First-principles data

Task: estimate the PBEsol result for Hf2FeIr3 in Cmmm.
Answer: V/N 15.4 A^3/atom

Q: What does PET-MAD-S 1.6 (machine-learned potential) give for Ge4Se3Te in R3m (remark: without LO-TO splitting)?
A: The highest-frequency Γ mode without LO–TO splitting is 231 1/cm.

Q: What does HSE06 give for Rb2CaPbBr6 in Fm-3m?
A: The electron band mass is 0.43 m0.

Task: estimate the HSE06+D3 result for C3H12AlN in R3m (under 2 GPa).
Answer: V/N 8.2 A^3/atom

Task: estimate the PET-OMAD-S (machine-learned potential) result for PSe2 in R-3m (remark: doubtful: it includes the strain energy of another functional's geometry).
Answer: formation energy per atom -0.05 eV atom⁻¹

Q: What does HSE06 give for RuNiF6 in R-3 (same cell size and shape as FeNiF6)?
A: The highest spin magnetic moment among all atomic sites is 1.796 μB.

Q: What does r2SCAN+D3(BJ) give for InTeBr in C2/m?
A: The calculated E_g (direct) is 1.506 eV.

Task: estimate the HSE06 result for Zn4Te3S in Amm2.
Answer: calculated density 5.042 g/cm3, average nearest-neighbor distance 2.515 Å, a 4.235 Å, lattice constant b 10.44 Å, unit cell dimension c 10.08 Å and mean Zn-site bond distance (CN = 4) 2.590 Å

Task: estimate the r²SCAN result for TiPt2CoGe2 in P-6m2 (remark: doubtful).
Answer: lowest q = 0 optical phonon frequency ν_opt (minus sign if imaginary) -520.8 1/cm

Task: estimate the vdW-DF3-opt1 result for CS2 in P4_2/mnm (under 2 GPa).
Answer: V/N 21.1 A^3/atom

Task: estimate the PBEsol result for CsSnSb in P6_3mc.
Answer: C13 14.15 GPa, C33 37.17 GPa, C44 15.45 GPa, ν_H 0.264, v_L (polycrystal) 2.795 km s⁻¹ and transverse wave speed c_T in a polycrystalline solid 1.584 km s⁻¹

Task: estimate the r²SCAN result for In4CuO7 in C2/m (same cell size and shape as Y4CuO7).
Answer: average DOS within approximately ±0.4 eV of the Fermi level 0.073 states/eV per atom

Task: estimate the r²SCAN result for Na3K3Zn2NiO6 in P31m.
Answer: spin polarization ratio near the Fermi energy -13.68 % and highest spin magnetic moment among all atomic sites 1.788 μB

Task: estimate the LDA result for ReMo2PtSe8 in P2/m (remark: doubtful: it includes the strain energy of another functional's geometry).
Answer: formation energy per atom -0.21 eV atom⁻¹

Task: estimate the TASK result for Sr4Li3AgTe4F4 in I-42m (remark: doubtful).
Answer: harmonic mean of the directional hole effective masses 0.692 m0

Q: What does HSE06+D3 give for cinnabar-type HgO (under biaxial strain of +0.75% in the (10-10) plane)?
A: The calculated E_g (direct) is 2.840 eV, the E_strained − E_unstrained is 0.104 meV per atom and the half-trace of the in-plane stress tensor (compression negative) is 0.380 GPa.

Task: estimate the LDA result for Ti3VN4 in Cmmm (under biaxial strain of -2.25% in the (001) plane).
Answer: average DOS within approximately ±0.2 eV of the Fermi level 0.467 states/eV per atom

Q: What does PET-OMat-S (machine-learned potential) give for MnCo4Te6 in R-3 (-3% equibiaxial strain in (0001), other strain components zero) (remark: not the ground state)?
A: The E_strained − E_unstrained is 21.80 meV per atom and the half-trace of the in-plane stress tensor (compression negative) is -6.300 GPa.

Q: What does r2SCAN+D3(BJ) give for dimorphite (As4S3) in Pnma (+0.5% biaxial strain in the (001) plane)?
A: The harmonic mean of the directional hole effective masses is 2.400 m0.

Q: What does LDA give for Cu2ZnCdGa2S6 in P1 (+2.4% equibiaxial strain in (001), other strain components zero)?
A: The electron band mass is 0.10 m0.

Task: estimate the optPBE-vdW result for Au9Li in Pmmm.
Answer: average DOS within approximately ±0.2 eV of the Fermi level 0.285 states/eV per atom

Q: What does r²SCAN give for Au4TeSeS6 in P1 (same cell size and shape as Ag4TeSeS6)?
A: The average nearest-neighbor distance is 2.289 Å and the mean Au-site bond distance (CN = 4) is 2.708 Å.

Task: estimate the PBEsol result for CdB2O4 in I4/m (-1.2% uniaxial strain along [001]).
Answer: electron band mass 0.59 m0

Task: estimate the PBEsol result for GaSe2 in P1.
Answer: calculated band gap E_g 0.69 eV

Q: What does MACE-MPA-0 (machine-learned potential) give for Ti8CoPd3 in P4/mmm (remark: without LO-TO splitting)?
A: The highest-frequency Γ mode without LO–TO splitting is 321 1/cm.

Task: estimate the r²SCAN result for Ga2Se2Te in I41md (+1.5% biaxial strain in the (001) plane, other dimensions held) (remark: doubtful).
Answer: electron band mass 0.44 m0

Task: estimate the r2SCAN+rVV10 result for HgSnSeTe in Amm2.
Answer: V/N 28.4 A^3/atom

Task: estimate the revTPSS result for Mg8TiSi3O16 in Pm.
Answer: harmonic mean of the directional hole effective masses 2.072 m0 and median photon energy of the optical transitions 11.11 eV

Task: estimate the r²SCAN result for In2Ga2GeO8 in C2/m.
Answer: electron band mass 0.25 m0

Task: estimate the vdW-DF-C09 result for Al4GaN5 in I-4m2 (remark: doubtful).
Answer: harmonic mean of the directional hole effective masses 0.712 m0

Task: estimate the LDA result for RbScTe2 in R-3m.
Answer: calculated E_g (direct) 1.166 eV

Q: What does PET-OMat-S (machine-learned potential) give for Sc3HfAg4 in I4/mmm (I4/mmm atomic arrangement with 42% mixed pairs)?
A: The E − E(P4/mmm ordering) is 4.816 meV per atom.